First-principles data

freestanding monolayer 2H-MoTe2 with N2 at the Te site | HSE06 | most stable charge with Fermi level in mid gap 0.00 e | highest stable charge 1 e | lowest stable charge -1 e
CN on Se's site in free-standing monolayer 2H-WSe2 | dielectric-dependent range-separated hybrid r²SCAN | most stable charge with Fermi level in mid gap 0.00 e | highest stable charge 1 e | lowest stable charge -1 e
vacancy of S beside a vacancy of S across the layer in free-standing monolayer 2H-MoS2 | dielectric-dependent range-separated hybrid r²SCAN | most stable charge with Fermi level in mid gap 0.00 e | highest stable charge 1 e | lowest stable charge -1 e
S vacancy in free-standing puckered monolayer SnS | dielectric-dependent range-separated hybrid r²SCAN | most stable charge with Fermi level in mid gap 0.00 e | highest stable charge 2 e | lowest stable charge -2 e